Calculated properties

| formula | space group | case | functional | remark | result |
|---|---|---|---|---|---|
| diamond cubic Si | Fd-3m | Au on Si's site next to Ga on Si's site, net spin 1 μB at charge -1 and 0 μB at charge -2 | HSE06 + one-dimensional multiphonon theory | such values missed their lab check badly, and real capture can be far faster | direct multiphonon electron capture cross-section at 300 K, charge state -1 8.7e-18 cm²; direct multiphonon electron capture cross-section at 150 K, charge state -1 2.5e-18 cm²; direct multiphonon electron capture cross-section at 450 K, charge state -1 1.3e-17 cm²; direct multiphonon electron capture coefficient at 300 K for the defect in charge state -1 1.8e-10 cm³/s; activation energy of the electron capture cross-section near 300 K, charge state -1 0.03 eV |
| alpha-Al2O3 | R-3c | substitutional C impurity at the O site (C_O), net magnetization 1 μB (q = -1), 0 μB (q = -2), metastable geometry for q = -2 | HSE06 + one-dimensional multiphonon theory | other routes probably dominate; such values missed their lab check badly, and real capture can be far faster | direct multiphonon electron capture cross-section at 300 K, charge state -1 8.7e-24 cm²; direct multiphonon electron capture cross-section at 150 K, charge state -1 1.7e-24 cm²; direct multiphonon electron capture cross-section at 450 K, charge state -1 2.7e-23 cm²; direct multiphonon electron capture coefficient at 300 K for the defect in charge state -1 1.6e-16 cm³/s; activation energy of the electron capture cross-section near 300 K, charge state -1 0.07 eV |
| rhombohedral LaAlO3 | - | substitutional Ni impurity at the Al site (Ni_Al), M_tot = 1 μ_B at q = 0, M_tot = 2 μ_B at q = -1 | HISS + one-dimensional multiphonon theory with HSE06 coupling | from an extrapolated curve; other routes probably dominate; such values missed their lab check badly, and real capture can be far faster | direct multiphonon hole capture cross-section at 300 K, charge state -1 1.4e-15 cm² |
| monoclinic ZrO2 | P21/c | Cl on O's site, on the O site with 3 Zr neighbours at a mean 2.09 Å, net spin 1 μB at charge 0 and 0 μB at charge -1 | DD-r2SCAN + one-dimensional multiphonon theory with HSE06 coupling | a lower electronic state was found; near or past the s-wave limit, so it only shows fast capture; such values missed their lab check badly, and real capture can be far faster | direct multiphonon electron capture cross-section at 300 K, charge state 0 8.3e-14 cm² |
| beta-Ga2O3 | C2/m | C–H defect pair (C_O–H_i), on O bonded to 3 Ga at 1.91 Å on average, magnetization 1 μB per cell at charge +2 and 0 μB per cell at charge +1, not the lowest-energy form at charge +1 | HISS + one-dimensional multiphonon theory with HSE06 coupling | it has rearranged away from the named sites; one charge is never the lowest (negative U); other routes probably dominate; such values missed their lab check badly, and real capture can be far faster | direct multiphonon electron capture cross-section at 300 K, charge state +2 4e-15 cm² |
| InGaZnO4 | P2/m | Li–Sn defect pair (Li_Zn–Sn_In), cation-ordered model, 6-fold O-coordinated In site, mean neighbour distance 2.19 Å, spin moment 1 μB at charge +1 and 0 μB at charge 0, higher-energy local minimum at charge +1 | HSE06 + one-dimensional multiphonon theory | the pair isn't bound at some charges; the carrier changes its orbital on the way; from an extrapolated curve; such values missed their lab check badly, and real capture can be far faster | direct multiphonon hole capture cross-section at 300 K, charge state 0 1.2e-16 cm²; direct multiphonon hole capture cross-section at 150 K, charge state 0 1.4e-17 cm²; direct multiphonon hole capture cross-section at 450 K, charge state 0 3.4e-16 cm²; hole trapping coefficient at 300 K via direct multiphonon emission, trap charge state 0 prior to capture 9.9e-10 cm³/s; local Arrhenius activation energy of the cross-section for capturing a hole at charge 0, near 300 K 0.08 eV |
| α-quartz SiO2 | P3221 | F on O's site next to Hf on Si's site, net spin 1 μB at charge 0 and 0 μB at charge -1, in a metastable form at charge -1 | r2SCAN + one-dimensional multiphonon theory with HSE06 coupling | it has rearranged away from the named sites; one charge is never the lowest (negative U); one vibration describes it poorly; such values missed their lab check badly, and real capture can be far faster | direct multiphonon electron capture cross-section at 300 K, charge state 0 4.7e-15 cm² |
| 4H-SiC | - | Cl–vacancy defect pair (Cl_C–V_Si), hexagonal C site plus cubic (k) Si site, M(q = 0) = 1 μ_B, M(q = -1) = 0 μ_B | r2SCAN + one-dimensional multiphonon theory with HSE06 coupling | other routes probably dominate; such values missed their lab check badly, and real capture can be far faster | direct multiphonon electron capture cross-section at 300 K, charge state 0 4.1e-18 cm² |
| zinc-blende SiGe | F-43m | vacancy of Si next to interstitial H, an ordered alloy, net spin 2 μB at charge -1 and 1 μB at charge -2 | DD-r2SCAN + one-dimensional multiphonon theory with HSE06 coupling | the spin is unsure; from an extrapolated curve; such values missed their lab check badly, and real capture can be far faster | direct multiphonon electron capture cross-section at 300 K, charge state -1 1.2e-16 cm² |
| wurtzite GaN | P63mc | Mg on Ga's site next to a vacancy of Ga, net spin 2 μB at charge +2 and 1 μB at charge +1 | DD-r2SCAN + one-dimensional multiphonon theory with HSE06 coupling | the same atoms are lower as another defect; from an extrapolated curve; such values missed their lab check badly, and real capture can be far faster | direct multiphonon hole capture cross-section at 300 K, charge state +1 5.8e-18 cm² |
| zinc blende BN | - | substitutional Ni impurity at the B site (Ni_B), M_tot = 3 μ_B at q = 0, M_tot = 2 μ_B at q = -1 | r2SCAN + one-dimensional multiphonon theory with HSE06 coupling | from an extrapolated curve; other routes probably dominate; such values missed their lab check badly, and real capture can be far faster | direct multiphonon electron capture cross-section at 300 K, charge state 0 2e-24 cm² |
| periclase (MgO) | - | substitutional Pd impurity at the Mg site (Pd_Mg), M_tot = 1 μ_B at q = -1, M_tot = 0 μ_B at q = -2 | r2SCAN + one-dimensional multiphonon theory with HSE06 coupling | depends on where the coupling is taken; such values missed their lab check badly, and real capture can be far faster | direct multiphonon electron capture cross-section at 300 K, charge state -1 5.7e-19 cm² |